YInN2 (P4/mmm) by DFT-r2SCAN -> density of states at the Fermi level 0.004 states/eV per atom
Na3Ba3BiP2 (P-6) by DFT-PBEsol -> volume 30 Å³/atom